DFT results

crystal; case; theory; remark; result
amorphous mixed oxide of indium, gallium and zinc in the atomic proportions 2:1:2; "Ga atom (bonded to 5 O; 2.52 Å from the defect) at interstitial H (charge +1; as a hydroxyl; nearest metals Zn at 2.4 Å, In at 2.5 Å, Ga at 2.5 Å, Ga at 2.5 Å and Zn at 2.6 Å)"; HSE06 on r²SCAN geometries; "such values missed their lab check; a learned potential made the glass"; ⁷¹Ga QCC (C_Q) 12.0 MHz
clean W(110); one impact of a neutral 25 eV F atom, incident along the normal, on a line that passes 0.87 Å from W at the top and 0.84 Å from W 2.1 Å below the top, slab at 0 K, at the moment of the greatest force on the projectile; RPBE on r²SCAN geometries; "not checked against measurements; one trajectory, not a mean"; relative potential energy (reference: substrate at rest, projectile far from the surface) 13.54 eV
SiO2 on 4H-SiC(11-20); "O atom (bonded to 2 Si at 1.59 Å with an angle of 174°; 3.2 Å from the defect's centre; 2.2 Å into the amorphous SiO2 from the interface) at a Si dangling bond (backed by three C) with added F (charge 0; 0.2 Å into the 4H-SiC from the interface) in a stack"; DFT-HSE06; one small model of the interface; O IAO charge (ground state) -0.90 e
gaseous AlMe; name: methylaluminium; ωB97M-V without VV10//ωB97X-D3(BJ); not checked against measurements; static electronic polarizability (α_xx + α_yy + α_zz)/3 9.04 Å^3